| crystal | space group | system | theory | remark | electron affinity [eV] |
|---|---|---|---|---|---|
| TlSe-type TlS | - | (101) face, 7.7 Å film | HSE06@PBE | - | 3.5 |
| GaScMg | F-43m | (110) face, 9.0 Å film | N12-SX | - | 3.6 |
| LiTaO2 | P63/mmc | (11-20) surface, 5.8 Å film | LDA | - | 3.0 |
| ThCs2I6 | P-3m1 | (0001) face, 20.5 Å film | HSE06 | - | 2.4 |
| matlockite-type BaFI | - | (100) face, 13.8 Å film | AM05 | - | 0.7 |
| HgZn4S2Te3 | Cm | (010) surface, 6.2 Å film | LDA | - | 3.7 |
| NiSrTeO6 | P312 | (11-20) face, 5.0 Å film | r2SCAN | - | 5.6 |
| SnGeSi | Imma | (010) face, 8.4 Å film, hydrogen-capped | GAM | - | 3.4 |
| Pt2HfS3Se3 | - | two-dimensional (2D) nanosheet | LDA | doubtful | 5.1 |
| Pb4SSe3 | C2/m | (010) surface, 4.3 Å film | LDA | - | 3.6 |
| Ag2S3 | Fdd2 | (100) face, 9.0 Å film | LDA | - | 4.9 |
| Tl2Na3Br5 | C2/m | (100) face, 12.6 Å film | rev-vdW-DF2 | - | 3.1 |
| KMgSbCl6 | P312 | (11-20) surface, 13.4 Å film | r2SCAN | - | 3.4 |
| Al5PAsSb3 | R3m | (11-20) face, 8.4 Å film | LDA | - | 4.2 |
| Cu2TeCl6 | - | two-dimensional (2D) nanosheet | r²SCAN-L | - | 4.4 |
| CoBaO3 | Cmcm | (010) face, 9.6 Å film | r2SCAN | - | 3.3 |